Simulation summary

3C-silicon carbide, copper substituting for silicon (Cu_Si), 3C polytype, charge +1, spin 1, about C3v symmetry, nucleus: C with 4 Si at 1.89 Å, 4.73 Å from the atom with the most spin, mean of 3 alike by PBEsol on HSE06 geometries => ¹³C Fermi contact term a 2.51 MHz, ¹³C anisotropic hyperfine parameter b (A∥ = a + 2b) 1.45 MHz, spin density integrated over the atom's Voronoi cell 0.024 electrons
C (Fd-3m), Mg on C's site next to a vacancy of C, charge -1, spin 3/2, about C2h symmetry, nucleus: C with 4 C at 1.49 to 1.55 Å, 1.49 Å from the atom with the most spin, mean of 4 alike by r2SCAN on HSE06 geometries (remark: the ground state is unsure; in a test radical the isotropic part was over 25% off the all-electron value) => ¹³C Fermi contact term a -5.38 MHz, ¹³C anisotropic hyperfine parameter b (A∥ = a + 2b) 0.41 MHz